AlGa2P2As (space group Imm2) by GGA-PBEsol (remark: without LO-TO splitting) => highest Γ-point phonon frequency 423 cm-1
PbCdTe2 (space group R3m) by PBE+D3(BJ) (remark: without LO-TO splitting) => highest Γ-point phonon frequency 170 cm-1
Zn3SSeTe (space group P3m1) by Stillinger-Weber (force field) (remark: without LO-TO splitting) => highest Γ-point phonon frequency 422 cm-1
TiHfC (space group Cmmm) by MACE-MPA-0 (machine-learned potential) (remark: without LO-TO splitting) => highest Γ-point phonon frequency 524 cm-1
Bi2ScSbSe2Te4 (space group Pm) by SevenNet-0+D3(BJ) (machine-learned potential) (remark: without LO-TO splitting) => highest Γ-point phonon frequency 188 cm-1
Al3Ga2As3Sb2 (space group Cm) by PET-OMAD-S (machine-learned potential) (remark: without LO-TO splitting) => highest Γ-point phonon frequency 343 cm-1
Sc2In2AlN5 (space group C2/m) by PET-OMat-S (machine-learned potential) (remark: without LO-TO splitting) => highest Γ-point phonon frequency 608 cm-1
InAl4P3As2 (space group R3m) by GGA-PBE (remark: without LO-TO splitting) => highest Γ-point phonon frequency 446 cm-1